Simulation summary

Si dangling bond (backed by three O) with added H near the interface of nitrided SiO2 on Si0.75Ge0.25(110) strained to Si, 6.1 Å into the amorphous SiO2 from interface 1 by hybrid DFT (HSE06) (remark: one site in one model; a lower structure may be missing; this method missed its lab check) -> binding energy (positive if bound) relative to interstitial H 5.3 Å into the amorphous SiO2 (Fermi level at the VBM of Si0.75Ge0.25) 2.72 eV, binding energy (positive if bound) relative to interstitial H 5.3 Å into the amorphous SiO2 (Fermi level at mid-gap of Si0.75Ge0.25) 3.26 eV, binding energy (positive if bound) relative to interstitial H 5.3 Å into the amorphous SiO2 (Fermi level at the CBM of Si0.75Ge0.25) 3.09 eV